Computed values

At the r²SCAN+U level, crednerite (CuMnO₂) shows a free path beyond which half of the heat is carried at 300 K by the Boltzmann equation in r2SCAN+U of 64.7 nm and a share of the heat-carrying phonons' scattering that is by four-phonon collisions at 300 K by the Boltzmann equation in r2SCAN+U of 15.0 %.

According to the Bethe-Salpeter equation for an X-ray absorption spectrum (on r²SCAN's bands), MgHgSn₂P₄ (I-4) has a cross-section at the first peak of the P K edge by the Bethe-Salpeter equation of 0.25 Mb.

At the hybrid DFT (HSE06) level, AgIn₃As₂Te₂ (P-4m2) (remark: k-mesh untested) shows a lattice thermal conductivity along a at 300 K by the Boltzmann equation in HSE06 of 3.53 W/(m K), a lattice thermal conductivity along b at 300 K by the Boltzmann equation in HSE06 of 3.53 W/(m K), a lattice thermal conductivity along c at 300 K by the Boltzmann equation in HSE06 of 1.83 W/(m K), a mean lattice thermal conductivity with one isotope of each element at 300 K by the Boltzmann equation in HSE06 of 2.97 W/(m K) and a lattice thermal conductivity in its best direction at 300 K by the Boltzmann equation in HSE06 of 3.53 W/(m K).

According to DFT (r2SCAN), a (001)-oriented surface of FeGe₃ (P-1) has a work function of 4.54 eV.

According to r²SCAN+rVV10, a (40-1)-oriented surface of Sb₃Te₂S₂ (C2/m) has a surface energy of 0.23 J/m2.

According to optB86b-vdW, NOCl (P2₁/m) has a density of 2.07 g/cm³ and an energy above competing phases of 94 meV/atom.

According to hybrid DFT (HSE06), CaZn₃Se₄ (I-42m) has a theoretical band gap of 2.53 eV.

At the anisotropic Eliashberg theory in r²SCAN level, CaIn (I4/mmm) shows a superconducting temperature by anisotropic Eliashberg theory in r2SCAN, with any correction for spin-orbit coupling of 0.0 K.

At the r²SCAN+rVV10 level, Cd2SnGeAs4 (I-4) shows a net magnetic moment of 0.00 μB/atom.

At the DFT (r2SCAN) level, Bi₇O₅F₁₁ (C2) shows a density of 8.49 g/cm³, an energy above competing phases of -13 meV/atom and a cohesive energy of 3.93 eV/atom.

At the hybrid DFT (HSE06) level, Y2Ti3O9 (Pnma) shows a formation energy of -3.39 eV/atom.

At the HSE06 with spin-orbit coupling level, Sr₂TeI₂ (R-3m) shows an inversion energy by HSE06 (negative if inverted) of 3.93 eV, a band gap by HSE06 with spin-orbit coupling of 3.19 eV and a topological band gap by HSE06 of 0.00 eV.